Computed values

r2SCAN+rVV10 gives the HfCl$_{4}$/monoclinic HfO$_{2}$($\bar{1}$11) adsorption system, bare surface (intact molecule, surface coverage 0.76 nm^-2) (remark: partly dissociated, with a bond stretched by over 18%) a minimum Cl-Hf distance between adsorbate Cl and surface Hf of 2.73 Å, a minimum Hf-O distance between adsorbate Hf and surface O of 1.99 Å and a largest-magnitude change in Hf-Cl bond length on adsorption (signed) of 0.452 Å.